At the DFT-HSE06 level, Cd substituting for Al (site 6 of 7) in Al7P5As2 (Cm) (1 in 21) (remark: doubtful: it includes the strain energy of another functional's geometry) shows a substitutional energy of 2.45 eV.
At the TM level, a TlFeBr3(010) slab (Pnma, #62) (7.6 Å film) shows a VBM depth below vacuum of 4.90 eV.
At the DFT-r2SCAN level, Y6SiSe3S2 (C2/m, #12) shows a mean interatomic distance between yttrium and its 6 nearest neighbouring atoms of 2.858 Å.
According to DFT-PBEsol, a neutral Zn monovacancy (site 5 of 6) in MgZn3S4 (P3m1, #156) (48-atom cell) (remark: doubtful: the moment doesn't fit the electron count, so bands are partly filled on this k-mesh) has a cell spin magnetic moment of 0.933 μB and a largest atomic spin magnetic moment of 0.166 μB.
At the vdW-DF-cx level, Ir incorporated on the W sublattice in cubic WO3 (1 in 8) (remark: doubtful: the moment doesn't fit the electron count, so bands are partly filled on this k-mesh) shows a cell spin magnetic moment of 2.333 μB and a largest atomic spin magnetic moment of 0.852 μB.
According to MS-B86bl, a neutral Zr monovacancy in Sc2ZrAl6 (P6/mmm, #191) (54-atom cell, from the pure elements) (remark: doubtful: it includes the strain energy of another functional's geometry) has an E_f of 2.41 eV.
At the TM level, Cd2SnPbAs2Sb2 (C2, #5) (remark: doubtful: it includes the strain energy of another functional's geometry) shows a ΔEf of 0.09 eV per atom.
According to BLYP, SrGeV2O8 (C2/m, #12) (remark: doubtful: it includes the strain energy of another functional's geometry) has a ΔEf of -2.46 eV per atom.
At the DFT-r2SCAN level, a RhCo(110) slab (P4/mmm, #123) (9.2 Å film) shows a magnetic moment of 1.58 μB/atom.
According to r2SCAN+rVV10, RuIrO4 (I41md, #109) has a DOS within ~0.4 eV of EF of 0.450 states/eV per atom.
At the DFT (LDA) level, a ScAgTe2(001) slab (P-421m, #113) (9.1 Å film) shows a conduction band minimum below the vacuum level of 4.35 eV.
According to DFT-HSE06, a neutral Pd-on-Au antisite in Pd4Au (Immm, #71) (35-atom cell) has a DOS within ~0.4 eV of EF of 1.142 states/eV per atom.
According to DFT-PBEsol, Ge incorporated on the Al sublattice (13-fold site) in TiFe2Al5 (I4/mmm, #139) (1 in 20) (remark: doubtful: it relaxed to a cell whose proportions differ from the given one's by over 8%) has a substitutional energy of 0.01 eV.
At the HSE12s level, a HfFe4Ge2(100) slab (P42/mnm, #136) (6.9 Å film) (remark: doubtful: it includes the strain energy of another functional's geometry) shows a surface energy of 1.21 J/m^2.
According to DFT-HSE06, a neutral Cu-on-Ga antisite in HfCuGaAl (Pmmm) (32-atom cell) has a DOS within ~0.4 eV of EF of 0.303 states/eV per atom.
According to DFT-HSE06, Mg2BiPO6 (Cmcm, #63) has a calculated VBM–CBM gap of 5.11 eV.